1. zinc-blende SZn (space group F-43m), -0.5% (111) biaxial strain: PET-OMat-S (machine-learned potential) elastic strain energy 0.444 meV atom⁻¹, ⟨σ∥⟩ (tension positive) -0.731 GPa
2. monoclinic Fe₃Ge₅HfMn₃Si (space group P2), (100) in-plane biaxial strain of +1.6%, no out-of-plane cell relaxation: MACE-MPA-0 (machine-learned potential) elastic strain energy 6.785 meV atom⁻¹, ⟨σ∥⟩ (tension positive) 4.732 GPa
3. scheelite-type NaO₄Re, +1.2% (001) biaxial strain: MACE-MPA-0 (machine-learned potential) elastic strain energy 0.345 meV atom⁻¹, ⟨σ∥⟩ (tension positive) 0.310 GPa
4. Heusler AgAuZn₂, +0.8% (001) biaxial strain: SevenNet-l3i5 (machine-learned potential) elastic strain energy -0.099 meV atom⁻¹, ⟨σ∥⟩ (tension positive) -0.125 GPa
5. zinc-blende AlP, +1.5% (001) biaxial strain: GFN1-xTB (tight binding) elastic strain energy 2.896 meV atom⁻¹, ⟨σ∥⟩ (tension positive) 1.396 GPa
6. orthorhombic GeHfO₈Sn₂ (space group Cmm2), under uniaxial strain of -3% in the [100] direction: MACE-MPA-0 (machine-learned potential) elastic strain energy 10.50 meV atom⁻¹, applied uniaxial stress (σ > 0 for tension) -9.580 GPa
7. tetragonal Ba₂O₆SnTi (space group P4/mmm), (001) in-plane biaxial strain of +1.6%, no out-of-plane cell relaxation: rigid-ion Morse (force field) elastic strain energy 7.389 meV atom⁻¹, ⟨σ∥⟩ (tension positive) 5.276 GPa
8. trigonal CdCu₂O₄Sn (space group P-3m1), (11-20) in-plane biaxial strain of +1.6%, no out-of-plane cell relaxation: r²SCAN elastic strain energy 6.254 meV atom⁻¹, ⟨σ∥⟩ (tension positive) 4.440 GPa
9. monoclinic Ge₄Ni₂PdPt (space group Pm), under uniaxial strain of -0.75% in the [010] direction: PET-OMat-S (machine-learned potential) elastic strain energy 0.185 meV atom⁻¹, applied uniaxial stress (σ > 0 for tension) -0.495 GPa
10. orthorhombic Al₂LaNi (space group Cmmm), +1.5% (001) biaxial strain: SevenNet-l3i5 (machine-learned potential) elastic strain energy 3.288 meV atom⁻¹, ⟨σ∥⟩ (tension positive) 1.703 GPa
11. δ2-MoN, under uniaxial strain of +3% in the [11-20] direction: PET-OMat-S (machine-learned potential) elastic strain energy 10.48 meV atom⁻¹, applied uniaxial stress (σ > 0 for tension) 10.66 GPa
12. Ta3VO10 (space group Pm), +0.8% biaxial strain in the (001) plane: GGA-PBEsol (remark: doubtful: the cells may differ in a second way, such as a distortion that only some of them made, so their differences needn't come from the stated change) elastic strain energy 1.882 meV atom⁻¹, ⟨σ∥⟩ (tension positive) 2.809 GPa